Computed values

## NdFe2Ge2 in I4/mmm, No. 139
r2SCAN results
Fe local moment (4f moments not included): 2.82 μB
Ge local moment (4f moments not included): -0.06 μB